{"compound": "Li2Lu2Cu2P3", "space_group": "P-3m1", "method": "a learned potential, harmonic, on a structure that the potential relaxed and DFT didn't", "frequency of the softest zone-centre optic mode with a machine-learning interatomic potential (negative when imaginary) [cm⁻¹]": 66, "ML-potential frequency of the top Gamma-point phonon excluding the LO shift [cm⁻¹]": 424, "lowest cell-doubling zone-boundary phonon frequency (MLIP, imaginary modes shown as negative) [cm⁻¹]": 37, "largest imaginary phonon frequency from a machine-learning potential (given as negative, 0 if none) [cm⁻¹]": 0, "phonon ω_max (MLIP) [cm⁻¹]": 447, "mean phonon frequency ⟨ω⟩ (MLIP) [cm⁻¹]": 236}
{"compound": "O₅SiSr₃", "space_group": "I4/mcm", "method": "a learned potential, harmonic, on a structure that the potential relaxed and DFT didn't", "frequency of the softest zone-centre optic mode with a machine-learning interatomic potential (negative when imaginary) [cm⁻¹]": 70, "ML-potential frequency of the top Gamma-point phonon excluding the LO shift [cm⁻¹]": 955, "lowest cell-doubling zone-boundary phonon frequency (MLIP, imaginary modes shown as negative) [cm⁻¹]": -82, "largest imaginary phonon frequency from a machine-learning potential (given as negative, 0 if none) [cm⁻¹]": -82, "phonon ω_max (MLIP) [cm⁻¹]": 1030}
{"compound": "CaI₃Tl", "space_group": "Pnma", "method": "a learned potential, harmonic, on a structure that the potential relaxed and DFT didn't", "frequency of the softest zone-centre optic mode with a machine-learning interatomic potential (negative when imaginary) [cm⁻¹]": 14, "ML-potential frequency of the top Gamma-point phonon excluding the LO shift [cm⁻¹]": 225, "lowest cell-doubling zone-boundary phonon frequency (MLIP, imaginary modes shown as negative) [cm⁻¹]": 10, "largest imaginary phonon frequency from a machine-learning potential (given as negative, 0 if none) [cm⁻¹]": 0, "phonon ω_max (MLIP) [cm⁻¹]": 228, "mean phonon frequency ⟨ω⟩ (MLIP) [cm⁻¹]": 81}
{"compound": "P₂Pd₂Zr", "space_group": "P3̄m1", "method": "a learned potential, harmonic, on a structure that the potential relaxed and DFT didn't", "frequency of the softest zone-centre optic mode with a machine-learning interatomic potential (negative when imaginary) [cm⁻¹]": 119, "ML-potential frequency of the top Gamma-point phonon excluding the LO shift [cm⁻¹]": 331, "lowest cell-doubling zone-boundary phonon frequency (MLIP, imaginary modes shown as negative) [cm⁻¹]": 68, "largest imaginary phonon frequency from a machine-learning potential (given as negative, 0 if none) [cm⁻¹]": 0, "phonon ω_max (MLIP) [cm⁻¹]": 375, "mean phonon frequency ⟨ω⟩ (MLIP) [cm⁻¹]": 201}
{"compound": "GdK₅O₄", "space_group": "Pmmn", "method": "a learned potential, harmonic, on a structure that the potential relaxed and DFT didn't", "frequency of the softest zone-centre optic mode with a machine-learning interatomic potential (negative when imaginary) [cm⁻¹]": 57, "ML-potential frequency of the top Gamma-point phonon excluding the LO shift [cm⁻¹]": 545, "lowest cell-doubling zone-boundary phonon frequency (MLIP, imaginary modes shown as negative) [cm⁻¹]": 30, "largest imaginary phonon frequency from a machine-learning potential (given as negative, 0 if none) [cm⁻¹]": 0, "phonon ω_max (MLIP) [cm⁻¹]": 547, "mean phonon frequency ⟨ω⟩ (MLIP) [cm⁻¹]": 202}
{"compound": "Cl₆Cu₃Rh", "space_group": "R3", "method": "PET-MAD, harmonic, on a structure that the potential relaxed and DFT didn't", "frequency of the softest zone-centre optic mode with a machine-learning interatomic potential (negative when imaginary) [cm⁻¹]": 38, "ML-potential frequency of the top Gamma-point phonon excluding the LO shift [cm⁻¹]": 381, "lowest cell-doubling zone-boundary phonon frequency (MLIP, imaginary modes shown as negative) [cm⁻¹]": 26, "largest imaginary phonon frequency from a machine-learning potential (given as negative, 0 if none) [cm⁻¹]": 0, "phonon ω_max (MLIP) [cm⁻¹]": 383, "mean phonon frequency ⟨ω⟩ (MLIP) [cm⁻¹]": 176}